First-principles data

Compound & System & Functional & Remark & Result \\
\hline
grain boundary diffusion of N in bcc W along the Σ3(112)[1-10] symmetric tilt boundary & - & DFT (r2SCAN) & this method missed its lab check & E$_{m}$ of interstitial N along [1-10] 1.93 eV; E$_{m}$ of interstitial N along [11-1] 2.11 eV \\
N grain boundary diffusion along the Σ9 (114)[1-10] symmetric tilt boundary in fcc Rh & - & DFT (PBEsol) & the same calculation in r2SCAN missed its lab check & E$_{m}$ of interstitial N along [1-10] 1.03 eV; E$_{m}$ of interstitial N along [22-1] 2.06 eV \\
N diffusion along the coincidence interface of Cu(111) with Ti-terminated TiN(111) & matched at 4:3 surface cells, rotated by 30°, TiN strained by -2.4% and -2.4% & DFT (PBEsol) & the same calculation in r2SCAN missed its lab check; an idealized interface & E$_{m}$ of interstitial N along [-101] 0.80 eV; E$_{m}$ of interstitial N along [1-21] 0.80 eV \\